Calculated properties

r2SCAN predicts that an interstitial H atom close to the interface between SiO₂ and Si(001) (model no. 3) (0.5 Å inside a-SiO₂ from interface 1, Si coordination number 1 (q = +1) and 1 (q = -1)) (remark: one site in one model; one charge is only metastable; the same calculation in HSE06 missed its lab check) has a (+1/-1) charge transition level above the Si VBM of 1.03 eV.
TASK predicts that an O vacancy near the interface of HfO₂/SiO₂ on the (001) surface of Si (2.2 Å into amorphous SiO₂ from interface 4, the lower (001) face of Si against SiO₂, site bonded to 2 Si) (remark: one site in one model; one charge is only metastable; a nearby site is lower; a lower state of another sort isn't counted; the same calculation in HSE06 missed its lab check) has a (+2/+1) charge transition level above the Si VBM of -0.82 eV.
HISS predicts that a V_O–H complex near the Si(001)/Si₄O₅N₂ interface (distance from interface 1 into the amorphous Si₄O₅N₂: 0.3 Å) (remark: one site in one model; its depth differs with its charge; the same calculation in HSE06 missed its lab check) has a (0/-1) charge transition level above the Si VBM of 1.29 eV.
r2SCAN predicts that nitrogen vacancy near the Si₃N₄/Si(001) interface (1.6 Å deep in the a-Si₃N₄ layer measured from interface 2, bonded to 3 Si) (remark: one site in one model; one charge is only metastable; the glass itself may hold the carrier; the same calculation in HSE06 missed its lab check) has a (+1/0) charge transition level above the Si VBM of 1.75 eV.